DFT results

According to DFT (r2SCAN), the 9 non-hydroxyl O atoms (those within 4 Å of the defect) at interstitial H (charge -1; as a hydroxyl; nearest metals Zn at 2.4 Å, Zn at 2.5 Å, Zn at 2.6 Å, In at 2.6 Å and Ga at 2.8 Å) in non-crystalline InGaZnO$_{4}$ (remark: not checked against measurements; a learned potential made the glass; it may ionize in a larger cell; metals trap two of the electrons, and in HSE06 such forms are almost never as stable as charge +1; without the cell's charged background, about 0.2 eV higher per unit of positive charge) has a mean O 1s binding energy shift in the initial-state approximation, relative to the same atoms without the defect of -0.06 eV.
At the DFT (r2SCAN) level, the 11 non-hydroxyl O atoms (those within 4 Å of the defect) at interstitial H (charge -1; as a hydroxyl; nearest metals Zn at 2.4 Å, In at 2.6 Å, Zn at 2.6 Å, In at 2.7 Å and Zn at 2.9 Å) in In-Ga-Zn oxide (amorphous, 5:1:3 metal atomic ratio) (remark: not checked against measurements; a learned potential made the glass; it may ionize in a larger cell; metals trap two of the electrons, and in HSE06 such forms are almost never as stable as charge +1; includes a lasting rearrangement of the glass; without the cell's charged background, about 0.2 eV higher per unit of positive charge) shows a mean O 1s binding energy shift in the initial-state approximation, relative to the same atoms without the defect of -0.16 eV.
According to DFT (r2SCAN), the 12 O atoms (those within 4 Å of the defect) at an O vacancy (charge +2; the missing O was bonded to 1 In, 2 Ga and 1 Zn; nearest metals Ga at 1.9 Å, Ga at 2.2 Å, Zn at 2.3 Å, In at 2.7 Å and Ga at 3.0 Å) in amorphous In-Ga-Zn oxide (In:Ga:Zn = 2:3:1) (remark: not checked against measurements; a learned potential made the glass; without the cell's charged background, about 0.2 eV higher per unit of positive charge) has a mean O 1s binding energy shift in the initial-state approximation, relative to the same atoms without the defect of 0.46 eV.
At the DFT (r2SCAN) level, the 11 O atoms (those within 4 Å of the defect) at an O vacancy holding one H (charge -1; as H on metal; the missing O was bonded to 4 Zn; nearest metals Zn at 1.8 Å, Zn at 1.9 Å, Zn at 2.4 Å, Zn at 2.6 Å and Zn at 3.2 Å) in amorphous In-Zn oxide (In:Zn = 1:5) (remark: not checked against measurements; a learned potential made the glass; it may ionize in a larger cell; metals trap two of the electrons, and in HSE06 such forms are almost never as stable as charge +1; without the cell's charged background, about 0.2 eV higher per unit of positive charge) shows a mean O 1s binding energy shift in the initial-state approximation, relative to the same atoms without the defect of -0.07 eV.